Compound  Case  Theory  Remark  Mean absolute ⁷¹Ga NQCC (C_Q) across 24 sites where that atom is Ga [MHz]  Smallest magnitude of the ⁷¹Ga quadrupole coupling constant C_Q over 24 sites where the metal is Ga [MHz]  Greatest absolute value of e²qQ/h (C_Q) for ⁷¹Ga among 24 such sites occupied by gallium [MHz]  Standard deviation (1σ) of the magnitude of the ⁷¹Ga quadrupolar coupling constant C_Q over 24 sites where that atom is Ga [MHz]
amorphous InGaZnO4 (cooled at 3 K/ps)  metal with a share of the trapped electrons at an O vacancy holding one H (charge -1; with two electrons trapped on metals)  HSE06 on r2SCAN geometries  such values missed their lab check; a learned potential made the glass; some sites may ionize in a larger cell; some sites include a lasting rearrangement of the glass; most sites are probably less stable than at charge +1  24.2  8.9  53.0  10.1